Calculated properties

formula	space group	case	method	result	expt.
elemental rhodium (Rh)	-	at 6 GPa	PBEsol	calculated band gap 0.00 eV	Rh (Fm-3m) at ambient pressure: band gap = 0 eV (a metal, no gap)
hexagonal Al2SeS	P-6m2	-0.8% biaxial strain in the (0001) plane	PBEsol	calculated smallest direct gap 2.256 eV	-